When Mg2ZnTe3 [No. 9] is calculated with HSE06, the electronic contribution to the dielectric constant is 5.67, the RI is 2.38, the optical anisotropy Δn is 0.008, the normal-incidence reflectivity from ε∞ is 0.167 and the electronic polarizability αe is 27.5 Å³ per formula unit.
When CaCu2O3 [Pmmn] is calculated with PBEsol+U, the electronic contribution to the dielectric constant is 7.89, the lattice contribution to the permittivity ε_latt is 6.08, the RI is 2.81, the optical anisotropy Δn is 1.666, the normal-incidence reflectivity from ε∞ is 0.226 and the electronic polarizability αe is 11.9 Å³ per formula unit.
We ran HSE06 on HfSi2O6 [No. 15] and found that its electronic contribution to the dielectric constant is 2.83, its RI is 1.68, its optical anisotropy Δn is 0.042, its normal-incidence reflectivity from ε∞ is 0.065 and its electronic polarizability αe is 10.3 Å³ per formula unit.
We ran r2SCAN and r2SCAN+rVV10 on Sr2YAlTe5 [No. 36] and found that its electronic contribution to the dielectric constant is 6.99, its lattice contribution to the permittivity ε_latt is 7.02, its RI is 2.64, its optical anisotropy Δn is 0.086, its normal-incidence reflectivity from ε∞ is 0.203 and its electronic polarizability αe is 47.4 Å³ per formula unit.